Formula	Symmetry	Case	Method	Result
CuMn31N32	I4/mmm	-	r2SCAN	incompressibility 211 GPa
Cr3Pt12Al	P4/mmm	-	r2SCAN	V/N 14.8 A^3/atom
Cs4RhO5	I4	-	r2SCAN	crystal density 5.17 g/cm³; ΔE vs. competing phases 26 meV atom⁻¹; cohesive energy of the solid 3.43 eV/atom
(0001) V2PdC surface	P63/mmc	-	BEEF-vdW, on RPBE's structures	CO adsorption energy (BEEF-vdW) -2.36 eV
InAsSe	C2/m	-	r²SCAN+rVV10	V/N 25.9 A^3/atom
ZrTi5C3	C2/m	dilute Zn solute	r2SCAN	dissolution energy of zinc 1.74 eV; ΔH_sol(Zn) at saturation 2.45 eV; volume change per Zn solute atom 15.2 Å3
Rb2SrZn2O4	C2/m	-	r2SCAN	formation energy -1.83 eV/atom
Y2Rh3Sn5	Cmc21	-	r²SCAN+rVV10	formation energy -0.79 eV/atom
Ni15Ti4O24	P-3m1	-	r2SCAN	crystal density 5.65 g/cm³; ΔE vs. competing phases -5 meV atom⁻¹; cohesive energy of the solid 5.42 eV/atom
Nb2PtTe6	P-31m	-	vdW-DF-cx	V/N 26.7 A^3/atom
YAu2Si2	I4/mmm	-	r2SCAN	shear modulus 49 GPa; Young's modulus (Y) 130 GPa
orthorhombic YAlO3	-	-	HSE06	calculated band gap 7.35 eV